DFT results

- single H adatom on the Co(0001) surface: transition-state theory on r2SCAN+rVV10 with RPBE's prefactor (remark: this method missed its lab check on barriers) rate constant k_hop(25 °C) per path, easiest direction 1.9e+10 s⁻¹, rate constant k_hop(100 °C) per path, easiest direction 7.5e+10 s⁻¹, rate constant k_hop(250 °C) per path, easiest direction 3.5e+11 s⁻¹, rate constant k_hop(400 °C) per path, easiest direction 8.5e+11 s⁻¹
- single rhodium adatom on the (111) surface of TiN with a full monolayer of oxygen where the next nitrogen layer would be: transition-state theory on rev-vdW-DF2 with r2SCAN+rVV10's prefactor (remark: the same calculation in r2SCAN+rVV10 missed its lab check on barriers; an idealized termination) rate constant k_hop(25 °C) per path, easiest direction 1.7e+06 s⁻¹, rate constant k_hop(100 °C) per path, easiest direction 3e+07 s⁻¹, rate constant k_hop(250 °C) per path, easiest direction 7.8e+08 s⁻¹, rate constant k_hop(400 °C) per path, easiest direction 4.8e+09 s⁻¹
- single W adatom on Mo(110) with Si in a quarter of its top layer: transition-state theory on PBEsol with r2SCAN+rVV10's prefactor (remark: not checked against measurements; the added element's arrangement is assumed) rate constant k_hop(25 °C) per path, easiest direction 6.4e-06 s⁻¹, rate constant k_hop(100 °C) per path, easiest direction 0.023 s⁻¹, rate constant k_hop(250 °C) per path, easiest direction 260 s⁻¹, rate constant k_hop(400 °C) per path, easiest direction 46000 s⁻¹
- adsorbed W monomer on Cl-modified Ru(0001) (¼ ML Cl): transition-state theory on PBEsol (remark: not checked against measurements; the adatom is metastable, as it's lower once it enters or rearranges the surface; it has partly or wholly broken a bond of the surface; the added element's arrangement is assumed; the prefactor is assumed, and may be tenfold off) rate constant k_hop(25 °C) per path, easiest direction 2.1e-05 s⁻¹, rate constant k_hop(100 °C) per path, easiest direction 0.084 s⁻¹, rate constant k_hop(250 °C) per path, easiest direction 1200 s⁻¹, rate constant k_hop(400 °C) per path, easiest direction 250000 s⁻¹
- a single W adatom on two layers of pseudomorphic Nb on W(110): transition-state theory on r2SCAN+rVV10 (remark: not checked against measurements; the added element's arrangement is assumed) rate constant k_hop(25 °C) per path, easiest direction 720000 s⁻¹, rate constant k_hop(100 °C) per path, easiest direction 1.3e+07 s⁻¹, rate constant k_hop(250 °C) per path, easiest direction 3.6e+08 s⁻¹, rate constant k_hop(400 °C) per path, easiest direction 2.3e+09 s⁻¹
- a single Pd adatom on bare GaN(10-10): transition-state theory on rev-vdW-DF2 with r2SCAN+rVV10's prefactor (remark: the same calculation in r2SCAN+rVV10 missed its lab check on barriers) rate constant k_hop(25 °C) per path, easiest direction 18000 s⁻¹, rate constant k_hop(100 °C) per path, easiest direction 760000 s⁻¹, rate constant k_hop(250 °C) per path, easiest direction 5.3e+07 s⁻¹, rate constant k_hop(400 °C) per path, easiest direction 5.6e+08 s⁻¹
- isolated Rh adatom on Rh(111) with 0.25 ML of Ir substituted into the surface layer: transition-state theory on r2SCAN+rVV10 with PBEsol's prefactor (remark: not checked against measurements; the program warned about an electronic state; the slab's magnetism may be an artefact; the added element's arrangement is assumed) rate constant k_hop(25 °C) per path, easiest direction 570000 s⁻¹, rate constant k_hop(100 °C) per path, easiest direction 1.2e+07 s⁻¹, rate constant k_hop(250 °C) per path, easiest direction 4e+08 s⁻¹, rate constant k_hop(400 °C) per path, easiest direction 2.8e+09 s⁻¹
- a single Rh adatom on bare θ-TaN(0001), ending in Ta: transition-state theory on RPBE with rev-vdW-DF2's prefactor (remark: the same calculation in r2SCAN+rVV10 missed its lab check on barriers) rate constant k_hop(25 °C) per path, easiest direction 170000 s⁻¹, rate constant k_hop(100 °C) per path, easiest direction 4.7e+06 s⁻¹, rate constant k_hop(250 °C) per path, easiest direction 2.1e+08 s⁻¹, rate constant k_hop(400 °C) per path, easiest direction 1.7e+09 s⁻¹